First-principles data

| crystal | space group | system | theory | remark | result |
|---|---|---|---|---|---|
| 3C-SiC | - | point defect Au$_{\mathrm{C}}$ | HSE06 | a further charge may be stable | highest stable charge state 3 e; minimum stable charge q$_{min}$ 0.00 e |
| zinc-blende Ge$_{0.5}$Si$_{0.5}$ | F$\bar{4}$3m | point defect Au$_{\mathrm{i}}$ | DD-RSH-CAM | a lower state may be missing; a further charge may be stable; this method missed its lab check | highest stable charge state 1 e; minimum stable charge q$_{min}$ 0.00 e |
| N on S's site beside N on S's site in the same plane in free-standing monolayer 2H-MoS2 | - | - | HSE06 | a charge is only barely stable | most positive stable charge state 0.00 e; most negative thermodynamically stable charge -2 e |
| Ge | - | point defect Mo$_{\mathrm{Ge}}$ | DD-RSH-CAM | a charge may not be stable; a further charge may be stable; this method missed its lab check | highest stable charge state 0.00 e; minimum stable charge q$_{min}$ -1 e |
| GaAs | - | point defect Pt$_{\mathrm{i}}$ | HSE06 | a lower state may be missing; a charge may not be stable; a further charge may be stable; this method missed its lab check | highest stable charge state 2 e; minimum stable charge q$_{min}$ 0.00 e |
| h-BN | - | point defect K$_{\mathrm{B}}$ | r2SCAN+rVV10 with HSE06 band edges | a further charge may be stable | highest stable charge state 0.00 e; minimum stable charge q$_{min}$ -2 e |
| rutile SnO$_2$ | - | point defect Nb$_{\mathrm{Sn}}$ | r2SCAN with HSE06 band edges | a further charge may be stable; this method missed its lab check | highest stable charge state 1 e; minimum stable charge q$_{min}$ 0.00 e |
| cubic ordered In$_{0.75}$Al$_{0.25}$As | P$\bar{4}$3m | point defect Cr$_{\mathrm{In}}$, alloy with ordered site occupancies | DD-RSH-CAM | this method missed its lab check | highest stable charge state 0.00 e; minimum stable charge q$_{min}$ -1 e |
| sinoite (Si$_2$ON$_2$) | - | point defect Ru$_{\mathrm{Si}}$ | DD-RSH-CAM | a further charge may be stable; the carriers may be the host's own; a charge may not be stable | highest stable charge state 2 e; minimum stable charge q$_{min}$ -4 e |
| alpha-Al$_2$O$_3$ | - | point defect Au$_{\mathrm{i}}$ | DD-RSH-CAM | a lower state may be missing; the carriers may be the host's own; a charge may not be stable; a further charge may be stable; the guest may have taken a host atom's site; this method missed its lab check | highest stable charge state 5 e |
| α-quartz SiO2 | P3221 | Bi on Si's site | r2SCAN with HSE06 band edges | a further charge may be stable; this method missed its lab check | highest stable charge state 1 e |
| wurtzite CdS | P63mc | interstitial Co | r2SCAN+rVV10 with HSE06 band edges | a lower state may be missing; a further charge may be stable | highest stable charge state 2 e; minimum stable charge q$_{min}$ 0.00 e |
| zinc-blende BP | F$\bar{4}$3m | point defect Cu$_{\mathrm{i}}$ | r2SCAN with HSE06 band edges | a lower state may be missing | highest stable charge state 1 e; minimum stable charge q$_{min}$ 0.00 e |
| monoclinic HfO$_2$ | - | point defect Ag$_{\mathrm{i}}$ | HSE06 | a further charge may be stable; a lower state may be missing; the carriers may be the host's own; this method missed its lab check | highest stable charge state 3 e |
| monoclinic ordered Sc$_{0.125}$Al$_{0.875}$N | Cm | point defect Zn$_{\mathrm{Sc}}$, alloy with ordered site occupancies | HSE06 | a further charge may be stable; not checked against measurements | highest stable charge state 0.00 e; minimum stable charge q$_{min}$ -1 e |
| GeSi3 | P-4m2 | interstitial Ni, an ordered alloy | DD-RSH-CAM | a lower state may be missing; this method missed its lab check | highest stable charge state 1 e; minimum stable charge q$_{min}$ 0.00 e |
| ferroelectric orthorhombic ZrO$_2$ | - | point defect H$_{\mathrm{O}}$, site 4a, local environment Zr: 3, O: 1, mean bond length at the site 2.23 Å | DD-RSH-CAM | the carriers may be the host's own; a further charge may be stable; this method missed its lab check | highest stable charge state 1 e; minimum stable charge q$_{min}$ -1 e |
| vacancy of In beside a vacancy of Se in free-standing monolayer InSe | - | - | dielectric-dependent range-separated hybrid r2SCAN | - | most positive stable charge state 1 e; most negative thermodynamically stable charge -1 e |
| β-Si$_3$N$_4$ | - | point defect Fe$_{\mathrm{Si}}$ | DD-RSH-CAM | a charge may not be stable; the carriers may be the host's own; this method missed its lab check | highest stable charge state 2 e |
| an adatom of Al on free-standing monolayer 1T-PtS2 | - | - | HSE06 | - | most positive stable charge state 1 e; most negative thermodynamically stable charge -1 e |
| α-TeO$_2$ | P4$_1$2$_1$2 | point defect Nb$_{\mathrm{Te}}$ | DD-RSH-CAM | this method missed its lab check | highest stable charge state 1 e; minimum stable charge q$_{min}$ -1 e |
| monoclinic YAl$_3$N$_4$ | Cm | point defect Fe$_{\mathrm{Al}}$, atomically ordered alloy, substitution at the 2a Wyckoff site, 4 neighbouring N atoms, average site–N distance 1.96 Å | HSE06 | a charge may not be stable; this method missed its lab check | highest stable charge state 2 e |
| InAl7N8 | Cm | O on N's site, an ordered alloy, on the 4b site with 3 Al + 1 In neighbours at a mean 1.92 Å | DD-RSH-CAM | a lower state may be missing; a further charge may be stable; this method missed its lab check | highest stable charge state 1 e; minimum stable charge q$_{min}$ -1 e |